With r2SCAN meta-GGA, we obtain for LaYSc2 (Fm-3m) a lightness (L*) of 73, a color coordinate a* of 6, a b* coordinate in CIELAB colour space of -3 and a CIELAB chroma C* of 6. Calculations on Fe2 O8 Sr3 (R-3m, rhombohedral) with r2SCAN+U yield an average atomic basin volume of strontium from Bader analysis of 16.2 Å³, an average atomic basin volume of iron from Bader analysis of 7.8 Å³ and an average atomic basin volume of oxygen from Bader analysis of 14.1 Å³.